Computed values

CoPt2O6 (space group P-31m, no. 162), (10-10) slab, 13.2-Å-thick slab by HSE06 → largest spin moment on one atom 3.121 μB
Mg6LaSc (space group P4/mmm, no. 123), neutral scandium-on-lanthanum antisite defect (ScLa), supercell of 32 atoms by HSE06 → density of states within about 0.4 eV of the Fermi level 0.441 states/eV per atom
Sc2HfTaC4 (space group P2/m), neutral Sc-on-Hf antisite, 32-atom cell by OFR2 → density of states within about 0.4 eV of the Fermi level 0.370 states/eV per atom
pyrite-type SnN2, (001) slab, 7.6-Å-thick slab by HSE06 → mean distance to the nearest neighbour 1.685 Å, distance between the film's outermost nuclei 5.993 Å, shortest distance between two atoms 1.456 Å
Ti2TaRh3 (space group P4/mmm, no. 123), (110) slab, 6.2-Å-thick slab by BEEF-vdW → work function 4.38 eV
Ga2Ge2O7 (space group P21/c, no. 14), (010) slab, 14.6-Å-thick slab by HSE06 → calculated smallest direct gap 3.893 eV
WGeAs (space group C2/m), (100) surface, 12.0 Å film by LDA (remark: doubtful: it includes the strain energy of another functional's geometry) → surface energy 1.84 J/m2
Nb4GaC3 (space group P63/mmc, no. 194) by GAM (remark: doubtful: it includes the strain energy of another functional's geometry) → formation energy -0.23 eV/atom